Q: What does rev-vdW-DF2 give for the surface reaction MoO₂(NH₃)Cl(ads) → MoO₂Cl(ads) + NH₃(ads) on Mo/N-terminated β-Mo₂N(001) (remark: DFT didn't follow the whole path)?
A: The Mo-N distance in the transition state (breaking bond) is 2.45 Å, the magnitude of the transition state's imaginary frequency (rigid slab) is 67 cm-1, the net Bader charge on the adsorbate in the transition state is -1.12 e and the zero-point correction to the forward barrier is -0.04 eV.

Task: estimate the rev-vdW-DF2 result for the reaction Mo((CH3)3CN)2(N(CH3)2)* → Mo((CH3)3CN)(N(CH3)2)* + (CH3)3CN* on Mo(110) (remark: the saddle has no imaginary mode on a rigid slab).
Answer: Mo-N distance in the transition state (breaking bond) 2.97 Å, net Bader charge on the adsorbate in the transition state -1.83 e and zero-point correction to the forward barrier 0.01 eV

Q: What does rev-vdW-DF2 give for the reaction Mo((CH3)3CN)(N(CH3)2)* → Mo(N(CH3)2)* + (CH3)3CN* on Si-terminated hexagonal MoSi2(10-11) (remark: the saddle has no imaginary mode on a rigid slab)?
A: The Mo-N distance in the transition state (breaking bond) is 3.04 Å, the net Bader charge on the adsorbate in the transition state is -1.12 e and the zero-point correction to the forward barrier is -0.04 eV.

Q: What does rev-vdW-DF2 give for the reaction Mo(N(CH3)2)* + H* → Mo* + HN(CH3)2* on Si-terminated Mo3Si(110) (remark: the saddle is only one stage's, and another may be higher; DFT didn't follow the whole path)?
A: The Mo-N distance in the transition state (breaking bond) is 2.11 Å, the N-H distance in the transition state (forming bond) is 1.60 Å, the magnitude of the transition state's imaginary frequency (rigid slab) is 1145 cm-1, the net Bader charge on the adsorbate in the transition state is 0.03 e and the zero-point correction to the forward barrier is -0.10 eV.